Simulation summary

We ran DFT-r2SCAN on Ti2MnIr2CuAl2 in P-4m2, #115 and found that its ΔHf is -0.76 eV/atom.
When Rh3Pt2Ga3 in Immm, #71 is calculated with DFT-r2SCAN, the interband part of Im ε(ω) at a photon energy of 3 eV is 11 and the interband part of Im ε(ω) at a photon energy of 5 eV is 6.0.
When Ta4CuGe in I422 is calculated with DFT-r2SCAN, the elastic stiffness C11 is 361 GPa, the elastic stiffness C12 is 158 GPa, the elastic stiffness C13 is 135 GPa, the elastic stiffness C33 is 386 GPa, the elastic stiffness C44 is 157 GPa and the elastic stiffness C66 is 137 GPa.
We ran DFT-r2SCAN on Zr6IrZn in R-3 and found that its avg. Bader charge (Zr) is 0.70 e, its avg. Bader charge (Ir) is -2.80 e and its avg. Bader charge (Zn) is -1.40 e.